Calculated properties

| compound | space group | method | magnetic moment [μB per atom] |
|---|---|---|---|
| Ga4SnTeSe3 | Pnma | r²SCAN+rVV10 | 0.00 |
| palladium indium gallium telluride (PdInGaTe3) | P3m1 | PBEsol | 0.00 |
| RaNbO3F | Cmc21 | r2SCAN | 0.00 |
| NiAs-type CuSn | - | PBEsol | 0.00 |